Cs3Ti2Br9 (P63/mmc): theory against experiment

Formation energy
- calculated, r²SCAN+U+rVV10: -1.779 eV/atom
- experiment: -623 kcal/mol, or -1.93 eV/atom (formation enthalpy)